## substitutional Si on the Pd site in amorphous Pd80Si20, mean over sites
PBEsol on r²SCAN geometries results
remark: not checked against measurements; a learned potential made the glass; only 2 sites gave a value; sites were chosen for an easy hop of the host's atom
migration energy for exchange with a neighbouring Pd vacancy: 0.51 eV